First-principles data

At the HISS + transition-state theory with r²SCAN prefactors level, V_O in low-density a-InGaZnO4 (5.53 g/cm³) (168-atom model no. 4) (remark: a learned potential made the glass; not checked against measurements; corrected for the glass's own relaxation) shows an Ea(D) of the defect (q = +2, 100–400 °C) of 1.39 eV and a common logarithm of the pre-exponential diffusion constant D₀ in cm² s⁻¹, charge state +2, 100 to 400 °C of -0.2.

At the HISS + transition-state theory with r²SCAN prefactors level, oxygen vacancy in 1:2:1 amorphous In-Ga-Zn oxide (In:Ga:Zn cation ratio) (171-atom model no. 2) (remark: a learned potential made the glass; not checked against measurements; corrected for the glass's own relaxation) shows an Ea(D) of the defect (q = +2, 100–400 °C) of 1.40 eV and a common logarithm of the pre-exponential diffusion constant D₀ in cm² s⁻¹, charge state +2, 100 to 400 °C of -2.1.

At the HSE06 + transition-state theory with r²SCAN prefactors level, an O vacancy in amorphous In-Ga oxide (In:Ga = 1:2) (180-atom sample no. 4) (remark: a learned potential made the glass; not checked against measurements; corrected for the glass's own relaxation) shows an Ea(D) of the defect (q = +2, 100–400 °C) of 1.21 eV and a common logarithm of the pre-exponential diffusion constant D₀ in cm² s⁻¹, charge state +2, 100 to 400 °C of -1.6.

According to HSE06 (relaxed in HSE06) + transition-state theory with r²SCAN prefactors, oxygen vacancy in 3:1:1 amorphous In-Ga-Zn oxide (In:Ga:Zn cation ratio) (168-atom model no. 2) (remark: a learned potential made the glass; not checked against measurements) has an Ea(D) of the defect (q = +2, 100–400 °C) of 1.57 eV and a common logarithm of the pre-exponential diffusion constant D₀ in cm² s⁻¹, charge state +2, 100 to 400 °C of -1.7.

According to HSE06 + transition-state theory with r²SCAN prefactors, interstitial H in non-crystalline In-Ga oxide of metal ratio In:Ga = 2:1 (180-atom model no. 8) (remark: a learned potential made the glass; the activation energy is too high, to judge by measurements) has an Ea(D) of the defect (q = +1, 100–400 °C) of 1.35 eV and a common logarithm of the pre-exponential diffusion constant D₀ in cm² s⁻¹, charge state +1, 100 to 400 °C of -1.2.

At the HSE06 (relaxed in HSE06) + transition-state theory with r²SCAN prefactors level, hydrogen interstitial (H_i) in a-In-Ga-Zn-O with In:Ga:Zn = 5:1:6 (162-atom model no. 2) (remark: a learned potential made the glass; the activation energy is too high, to judge by measurements) shows an Ea(D) of the defect (q = +1, 100–400 °C) of 0.87 eV and a common logarithm of the pre-exponential diffusion constant D₀ in cm² s⁻¹, charge state +1, 100 to 400 °C of -2.4.

At the HISS + transition-state theory with r²SCAN prefactors level, hydrogen interstitial (H_i) in a-In-Ga-Zn-O with In:Ga:Zn = 2:3:1 (174-atom model no. 6) (remark: a learned potential made the glass; the activation energy is too high, to judge by measurements) shows an Ea(D) of the defect (q = +1, 100–400 °C) of 1.45 eV and a common logarithm of the pre-exponential diffusion constant D₀ in cm² s⁻¹, charge state +1, 100 to 400 °C of -1.6.

At the HSE06 (relaxed in HSE06) + transition-state theory with r²SCAN prefactors level, interstitial H in non-crystalline Ga-Zn oxide of metal ratio Ga:Zn = 2:1 (168-atom model no. 8) (remark: a learned potential made the glass; the activation energy is too high, to judge by measurements) shows an Ea(D) of the defect (q = +1, 100–400 °C) of 1.19 eV and a common logarithm of the pre-exponential diffusion constant D₀ in cm² s⁻¹, charge state +1, 100 to 400 °C of -1.7.